1. Au in Fm-3m, free-standing 0.24 nm thick (111) film, 1 atomic layer, 300 K, current along [10-1]: PBEsol + non-self-consistent spin-orbit coupling on rescaled r2SCAN geometries (remark: not checked against measurements) ballistic electrical conductance per unit width with a rigid -0.2 eV shift of the Fermi level 3.02 G₀/nm, ballistic electrical conductance per unit width with a rigid -0.1 eV shift of the Fermi level 3.15 G₀/nm, ballistic electrical conductance per unit width with a rigid +0.1 eV shift of the Fermi level 3.23 G₀/nm, ballistic electrical conductance per unit width with a rigid +0.2 eV shift of the Fermi level 3.27 G₀/nm
2. a free-standing (-111) film of 5 cation layers cut from monoclinic (P21/c) HfO2, with 4 × (O replaced by 2 F) on each face per 44 Å² cell: r2SCAN+rVV10 (remark: not checked against measurements) longitudinal surface stress along the 6.69 Å edge of the surface cell (negative if compressive) 0.05 N/m, τ_⊥ (surface stress normal to the 6.69 Å cell edge, tension positive) -0.98 N/m, absolute off-diagonal component of the surface stress tensor, with one axis along the 6.69 Å cell edge 0.71 N/m
3. SiO2 (amorphous, surface OH: 4.1 nm⁻²), band of the Si-O stretch of OH bonded to Si (mixed with the bend of OH bonded to Si; the higher in wavenumber of 2 such; one mode per cell) at the reacting site after the step O-H* + SiMe3Cl → O-SiMe3* + HCl, supercell cross-section 1.5 nm²: rev-vdW-DF2 (remark: one small patch, and a learned potential made the glass; the product may have lower forms) mean bond length ⟨r⟩ of the stretching bonds 1.607 Å
4. neutral Re atom interacting with a second neutral Re atom in vacuum, interaction energy as a fraction of the bare internuclear repulsion, lowest state identified: scalar-relativistic r2SCAN (remark: not checked against measurements) interatomic screening function at 0.45 Å separation 0.0412, interatomic screening function at 0.5 Å separation 0.0322, interatomic screening function at 0.6 Å separation 0.0195, interatomic screening function at 0.7 Å separation 0.0123, interatomic screening function at 0.8 Å separation 0.00796, interatomic screening function at 0.9 Å separation 0.00519
5. the reaction CH2C* → CH2* + C* on Si-terminated HfSi(210) (axes b < c < a): optB88-vdW//rev-vdW-DF2 (remark: the same calculation in rev-vdW-DF2 missed its lab check) activation energy (E_a) relative to the adsorbed reactant state 2.06 eV
6. amorphous WO3, OH coverage 4.1 nm⁻² (native WOx model), reaction MoCl5 → MoCl4* + Cl* at a full inhibitor layer of (dimethylamino)trimethylsilane (bound by SiMe3(NMe2) + H* → SiC3H9* + C2H7N; 2.7 per nm²), surface cell area 1.46 nm², p = 10 Pa: transition-state theory on r2SCAN+rVV10 (remark: not checked against measurements; a higher saddle may lie on the way; an unconfirmed saddle; one patch of a glass that a learned potential made; with estimated vibrations) Arrhenius E_a of the reaction from the adsorbed state at 400 °C 1.03 eV, log10 A (s⁻¹), reaction from the adsorbed state, 400 °C 11.1, log10(k/s⁻¹) from the adsorbed state at 400 °C 3.4, base-10 logarithm of the per-site forward rate in s⁻¹ at 400 °C, assuming no reverse reaction -6.6
7. interstitial C solute at the symmetric Σ5 (310) grain boundary with tilt axis [001] in CsCl-structure RuAl, solute coverage 1.18 atoms/nm²: DFT (PBEsol) (remark: not checked against measurements) E_seg (best site, relative to the matching site in bulk RuAl, negative if bound) -0.85 eV
8. amorphous Si2N2O slab bearing NH2 (1.7 nm⁻²), OH (3.4 nm⁻²) and NH (3.4 nm⁻²), reaction AsH3 → AsH2* + H* (with the H going to the surface's N or O, opening one of the surface's Si-N bonds), surface cell area 1.18 nm², p = 10 Pa: transition-state theory on r2SCAN+rVV10 (remark: this method missed its lab check on sticking probabilities; its edge-sharing tetrahedra may be unusually reactive; one patch of a glass that a learned potential made; the product can fall back, so it assumes a further step that takes 1 s; the slab has a lower form) log10 of the site-normalized net reaction rate in s⁻¹ at 150 °C, with competing channels neglected -18.0, log10 of the site-normalized net reaction rate in s⁻¹ at 250 °C, with competing channels neglected -14.4, log10 of the site-normalized net reaction rate in s⁻¹ at 350 °C, with competing channels neglected -12.2, log10 of the site-normalized net reaction rate in s⁻¹ at 450 °C, with competing channels neglected -11.8